Formula, Space group, Case, Method, Calculated bandgap energy [eV]
W2Nb (010), Cmmm, 4.5 Å film, RPBE, 0.00
Rh2CoNiTi4, P4/mmm, -, PBEsol, 0.00
InScLi2O4 (100), I-4m2, 4.2 Å film, PBE, 2.47
Al3P2As, P3m1, "(11-20) surface, 9.8 Å film", r2SCAN+D3(BJ), 1.19
CuPtZr2 (110), P4/mmm, 7.0 Å film, PBEsol, 0.00
NiZnInBi, P3m1, "(11-20) surface, 8.6 Å film", PBEsol, 0.00
ordered BiSbTe0.5Se2.5, -, two-dimensional crystal, HSE06@PBE, 1.09
ordered AlP0.8As0.2 (100), Imm2, 7.8 Å film, HSE06@PBE, 2.14